| Compound | Method | Remark | Bond strength as the dissociation enthalpy at T = 298 K [kJ/mol] |
|---|---|---|---|
| the gas-phase reaction SnMe3(O2CH) → SnMe3 + O2CH | r²SCAN-D4//PBE0-D3(BJ) | not checked against measurements | 371.2 |